Simulation summary

a mean-field microkinetic model on optB88-vdW//rev-vdW-DF2 (worse than guessing on published processes) run on thermal ALD of Rh on Rh(211) from Rh(CH2CHCHCH2)Cp, then O3, then H2, doses: 10 Pa for 2 s then 100 Pa for 10 s then 100 Pa for 10 s, with 5 s purges (remark: this model missed its lab check; every site acts as a step edge in the model; the precursor already loosens a ligand as it lands; the model has no sink for the precursor's carbon, so any that stays limits growth; no sign that the precursor is stable; saturation is unsure, as dense layers rebuild the surface) finished: highest temperature of the ALD window, scanned from 50 to 400 °C = 400 °C
a mean-field microkinetic model on r²SCAN+rVV10//rev-vdW-DF2 (worse than guessing on published processes) run on thermal ALD of Co on Co(0001) from CoCp(CO)2, then O2, then NH3, doses: 10 Pa for 2 s then 100 Pa for 10 s then 100 Pa for 10 s, with 5 s purges (remark: this model missed its lab check; the model has no sink for the precursor's carbon, so any that stays limits growth; no sign that the precursor is stable) finished: highest temperature of the ALD window, scanned from 50 to 400 °C = 400 °C
a mean-field microkinetic model on optB88-vdW//rev-vdW-DF2 (worse than guessing on published processes) run on thermal ALD of Ni on Ni(111) from Ni(CH2CHCH2)Cp, then N2O, doses: 10 Pa for 2 s then 100 Pa for 10 s, with 5 s purges (remark: this model missed its lab check; the model has no sink for the precursor's carbon, so any that stays limits growth; no sign that the precursor is stable) finished: highest temperature of the ALD window, scanned from 50 to 400 °C = 400 °C